{"formula": "tetragonal MoIr2Zn", "sg": "#123", "xc": "r²SCAN", "reflectance (450 nm) [%]": 58, "reflectance (550 nm) [%]": 65, "reflectance (633 nm) [%]": 64, "reflectance (650 nm) [%]": 64}
{"formula": "tetragonal Y2Rh3CuSi4", "sg": "#115", "xc": "r²SCAN", "reflectance (450 nm) [%]": 41, "reflectance (550 nm) [%]": 47, "reflectance (633 nm) [%]": 56, "reflectance (650 nm) [%]": 58}
{"formula": "W3Al4", "sg": "I4/mmm", "xc": "r²SCAN", "reflectance (450 nm) [%]": 45, "reflectance (550 nm) [%]": 38, "reflectance (633 nm) [%]": 41, "reflectance (650 nm) [%]": 40}
{"formula": "monoclinic AuSbO3", "sg": "#12", "xc": "r²SCAN", "reflectance (450 nm) [%]": 17, "reflectance (550 nm) [%]": 15, "reflectance (633 nm) [%]": 15, "reflectance (650 nm) [%]": 14}
{"formula": "tetragonal La3AuZn2", "sg": "#123", "xc": "r²SCAN", "reflectance (450 nm) [%]": 59, "reflectance (550 nm) [%]": 63, "reflectance (633 nm) [%]": 61, "reflectance (650 nm) [%]": 61}
{"formula": "tetragonal LaPtZnAl2", "sg": "#129", "xc": "r²SCAN", "reflectance (450 nm) [%]": 51, "reflectance (550 nm) [%]": 56, "reflectance (633 nm) [%]": 58, "reflectance (650 nm) [%]": 59}
{"formula": "Ag3Ni2O4", "sg": "P63/mmc", "xc": "r²SCAN", "reflectance (450 nm) [%]": 38, "reflectance (550 nm) [%]": 33, "reflectance (633 nm) [%]": 34, "reflectance (650 nm) [%]": 33}
{"formula": "Co3InB", "sg": "Pm-3m", "xc": "r²SCAN", "reflectance (450 nm) [%]": 39, "reflectance (550 nm) [%]": 51, "reflectance (633 nm) [%]": 54, "reflectance (650 nm) [%]": 55}
{"formula": "hexagonal YZr2Al6", "sg": "#191", "xc": "r²SCAN", "reflectance (450 nm) [%]": 47, "reflectance (550 nm) [%]": 48, "reflectance (633 nm) [%]": 50, "reflectance (650 nm) [%]": 50}
{"formula": "Hf4AuInC2", "sg": "P-6m2", "xc": "r²SCAN", "reflectance (450 nm) [%]": 40, "reflectance (550 nm) [%]": 47, "reflectance (633 nm) [%]": 47, "reflectance (650 nm) [%]": 47}
{"formula": "Nb2V3Cr", "sg": "R-3m", "xc": "r²SCAN", "reflectance (450 nm) [%]": 62, "reflectance (550 nm) [%]": 64, "reflectance (633 nm) [%]": 63, "reflectance (650 nm) [%]": 64}
{"formula": "orthorhombic Ti3CrCo2", "sg": "#65", "xc": "r²SCAN", "reflectance (450 nm) [%]": 54, "reflectance (550 nm) [%]": 52, "reflectance (633 nm) [%]": 53, "reflectance (650 nm) [%]": 53}
{"formula": "orthorhombic NiZn2", "sg": "#63", "xc": "r²SCAN", "reflectance (450 nm) [%]": 48, "reflectance (550 nm) [%]": 57, "reflectance (633 nm) [%]": 62, "reflectance (650 nm) [%]": 63}
{"formula": "rhombohedral Na2Pt3Ga", "sg": "#166", "xc": "r²SCAN", "reflectance (450 nm) [%]": 52, "reflectance (550 nm) [%]": 55, "reflectance (633 nm) [%]": 58, "reflectance (650 nm) [%]": 59}
{"formula": "tetragonal TiNiPdCu", "sg": "#119", "xc": "r²SCAN", "reflectance (450 nm) [%]": 56, "reflectance (550 nm) [%]": 57, "reflectance (633 nm) [%]": 57, "reflectance (650 nm) [%]": 58}
{"formula": "hexagonal BaGaBi", "sg": "#186", "xc": "r2SCAN+rVV10", "reflectance (450 nm) [%]": 48, "reflectance (550 nm) [%]": 46, "reflectance (633 nm) [%]": 47, "reflectance (650 nm) [%]": 47}